Calculated properties

Task: estimate the r2SCAN result for the (30-31) surface of CaCu5-type YCu5 (P6/mmm).
Answer: surface energy 1.6 J/m2

Q: What does r2SCAN give for Ba8O(O2)7 (P4/nmm)?
A: The shear modulus is 39 GPa and the Young's modulus is 99 GPa.

Task: estimate the PBEsol result for Pt2Ti4N3 (P-3m1).
Answer: density 10.16 g/cm³, energy above competing phases 76 meV/atom and states at Fermi level 0.48 per eV per atom

Task: estimate the r²SCAN+U+rVV10 result for Cu14MgO16 (P-1).
Answer: density 6.20 g/cm³ and energy above competing phases 54 meV/atom

Task: estimate the r²SCAN+rVV10 result for the (11-20) face of ordered GeSe0.5S0.5 (R3m).
Answer: surface energy 0.5 J/m2

Q: What does r²SCAN+rVV10 give for Ga3Al2O6(AsO4) (R-3)?
A: The net magnetic moment is 0.0 μB/atom.

Q: What does r2SCAN give for Mn6AlSi (P4/mmm)?
A: The bulk modulus is 126 GPa.

Q: What does r2SCAN give for Ni2CuIn6 (I4/mcm)?
A: The computed band gap is 0.0 eV.

Q: What does r²SCAN with the RPA's correction give for YAu2 (I4/mmm)?
A: The mean energy of a set of vacancies with the RPA's correction is 1.71 eV.

Q: What does r2SCAN give for AuThN (P4/nmm)?
A: The shear modulus is 21 GPa and the Young's modulus is 59 GPa.

Task: estimate the r²SCAN+rVV10 result for BaSrPdTiO6 (F-43m).
Answer: formation energy -2.6 eV/atom

Q: What does HSE06 give for Zn2Sb6Te4Se5S2 (P-3m1)?
A: The computed least direct gap is 0.65 eV and the computed band gap with spin-orbit coupling is 0.41 eV.

Q: What does r²SCAN+rVV10 give for the (120) face of Ni3B (Pnma) (spin polarization neglected)?
A: The surface energy is 3.1 J/m2.

Task: estimate the r2SCAN result for Al4GeC4 (Pnnm).
Answer: formation energy 0.0 eV/atom

Q: What does r2SCAN give for the (02-21) face of K3Ca12Bi4Se3Br9 (R32)?
A: The surface energy is 0.3 J/m2.

Q: What does r²SCAN+rVV10 give for ordered Mg0.75Cd1.25HfO4 (C2)?
A: The net magnetic moment is 0.0 μB/atom.